Calculated properties

According to HSE06, tetragonal Ag$_{2}$AsKSe$_{4}$ (I-42m) has a theoretical direct band gap of 0.99 eV.
At the HSE06 level, tetragonal mercury cadmium tin selenide (Hg$_{4}$Cd$_{6}$SnSe$_{12}$) (P-42m) shows a bandgap calculated with spin–orbit coupling (SOC) of 0.95 eV.
At the r2SCAN+rVV10, against HSE06's band edges level, an O$_{i}$ center in hexagonal GaS shows a defect acceptor level above the valence band edge of 2.35 eV and an ionization energy of the deepest defect level, measured from the nearer band edge of 0.05 eV.
At the r²SCAN level, Sc4AsTe3 (Cmmm) shows a cell volume per atom of 24 A^3/atom.
At the r²SCAN level, a trigonal O$_{6}$SrTeZr(0001) slab (P312) shows a ΔE$_{ads}$ of H$_{2}$O of -1.13 eV.
At the r²SCAN level, a (101) slab of tetragonal strontium niobium oxide (Sr$_{2}$NbO$_{4}$) (I4/mmm) shows a r2SCAN molecular adsorption energy of CH$_{4}$ of -0.18 eV.
At the r²SCAN level, the (31-2) surface of Fe3Ir8 (C2/m) shows an electron work function of 5.2 eV.
According to r²SCAN, tetragonal barium tin oxide (Ba$_{3}$SnO$_{5}$) (I4/mcm) has a mass density of 6.10 g cm⁻³, an energy above the lowest-energy combination of other phases of 110 meV per atom and a cohesive energy per atom of 5.13 eV per atom.
According to r²SCAN, an orthorhombic intermetallic Rh$_{5}$Ga$_{6}$(011) slab (Immm) has a surface energy σ of 1.5 J m-2.
According to PBEsol, orthorhombic tantalum vanadium carbide (TaV$_{3}$C) (Pnma) has a heat of formation of -0.4 eV per atom.
At the HSE06 level, Y2ZnS4 (Fd-3m) shows a theoretical direct band gap of 1.64 eV and a bandgap calculated with spin–orbit coupling (SOC) of 1.61 eV.
According to r2SCAN+rVV10, hexagonal AsBCa$_{3}$O$_{3}$ (P6$_{3}$/mmc) has an incompressibility of 72 GPa.